Simulation summary

* Sc5Ru4In in P4/mmm, (101) surface, 12.6 Å film: vdW-DF2 (remark: doubtful: it includes the strain energy of another functional's geometry) surface energy 1.72 J/m²